transition-state theory with Eckart tunneling on PW6B95-D3(BJ)//ωB97X-D3(BJ) gives the gas-phase protolysis Rh(OH)2F4 + H2O → Rh(OH)3F3 + HF (remark: the same calculation in ωB97M-V missed its lab check on rates) a log₁₀ of the second-order rate constant (cm³ molecule⁻¹ s⁻¹) in the infinite-pressure limit at 100 °C of -20.0, a log₁₀ of the second-order rate constant (cm³ molecule⁻¹ s⁻¹) in the infinite-pressure limit at 200 °C of -18.5, a log₁₀ of the second-order rate constant (cm³ molecule⁻¹ s⁻¹) in the infinite-pressure limit at 300 °C of -17.6 and a log₁₀ of the second-order rate constant (cm³ molecule⁻¹ s⁻¹) in the infinite-pressure limit at 400 °C of -16.9.

transition-state theory with Eckart tunneling on PW6B95-D3(BJ)//ωB97X-D3(BJ) gives the gas-phase protolysis Ru(CH3)Cp(CO)2 + CH3OH → Ru(CH3O)(CH3)(CO)2 + CpH (remark: the same calculation in ωB97M-V missed its lab check on rates) a log₁₀ of the second-order rate constant (cm³ molecule⁻¹ s⁻¹) in the infinite-pressure limit at 100 °C of -33.3, a log₁₀ of the second-order rate constant (cm³ molecule⁻¹ s⁻¹) in the infinite-pressure limit at 200 °C of -29.2, a log₁₀ of the second-order rate constant (cm³ molecule⁻¹ s⁻¹) in the infinite-pressure limit at 300 °C of -26.6 and a log₁₀ of the second-order rate constant (cm³ molecule⁻¹ s⁻¹) in the infinite-pressure limit at 400 °C of -24.7.